## zinc blende GaSb, H on the Sb site, relaxed off-site H, interstitial–vacancy-like configuration, defect charge -2
DFT-PBEsol results
remark: from a small supercell, whose images affect the defect strongly; the host's gap nearly or wholly closes in this functional; rough, as an atom is too loosely held to be harmonic
stretching force constant between H and Ga (the nearest Ga among the neighbors of H and of its starting site): 4.9 eV/Å²
stretching force constant between H and Ga (the 2nd nearest Ga among the neighbors of H and of its starting site): 4.1 eV/Å²
stretching force constant between H and Sb (the 2 nearest Sb among the neighbors of H and of its starting site): 0.5 eV/Å²
stretching force constant between H and Ga (the 3rd to 4th nearest Ga among the neighbors of H and of its starting site): 0.0 eV/Å²

## zinc blende GaP [F4̄3m, No. 216], H on the P site, relaxed off-site H configuration, +2 charge state
DFT (r2SCAN) results
remark: rough, as an atom is too loosely held to be harmonic
stretching force constant between H and Ga (the nearest Ga among the neighbors of H and of its starting site): 7.7 eV/Å²
stretching force constant between H and Ga (the 2nd to 4th nearest Ga among the neighbors of H and of its starting site): -0.5 eV/Å²

## zinc-blende GaAs [F-43m], H on As's site, neutral, H relaxed off the site, like an interstitial beside a vacancy
hybrid DFT (HSE06) results
remark: from a small supercell, whose images affect the defect strongly; rough, as an atom is too loosely held to be harmonic
stretching force constant between H and Ga (the nearest Ga among the neighbors of H and of its starting site): 10.8 eV/Å²
stretching force constant between H and Ga (the 2nd to 3rd nearest Ga among the neighbors of H and of its starting site): 0.0 eV/Å²
stretching force constant between H and Ga (the 4th nearest Ga among the neighbors of H and of its starting site): -0.6 eV/Å²
stretching force constant between H and As (the 2 nearest As among the neighbors of H and of its starting site): 0.8 eV/Å²